Computed values

MgSc2HfTe6 (space group P-31m)
functional: r2SCANh
calculated band gap: 1.2 eV

Hf11N16Nb5 (space group No. 107)
functional: PBEsol
calculated band gap: 0.0 eV